First-principles data

formula & case & method & remark & result \\
\hline
otherwise hydrogen-terminated Si(001) 2x1 surface & reaction PH2C(CH3)3(g) → PHC(CH3)3* + H* (dissociative adsorption) at neighbouring atoms of two dimers in one row (bare Si and bare Si), cell cross-section 2.36 nm² parallel to the surface & HSE06-D3(BJ)//r2SCAN+rVV10 & r2SCAN+rVV10 missed its lab check on barriers & activation barrier (from the adsorbed state) 0.22 eV; transition-state energy (relative to the separated reactants) -1.54 eV; reverse barrier 1.30 eV \\
amorphous SiO2 with 4.1 OH per nm² & reaction OH* + BuNH2 → C4H10N* + H2O (BuNH2 = butylamine), 1.45 nm² cell & ωB97M-V//r2SCAN+rVV10 & r2SCAN+rVV10 missed its lab check on barriers; a lower path may exist; one patch of a glass that a learned potential made; the slab has a lower form & activation barrier (from the adsorbed state) 1.69 eV; transition-state energy (relative to the separated reactants) 0.46 eV \\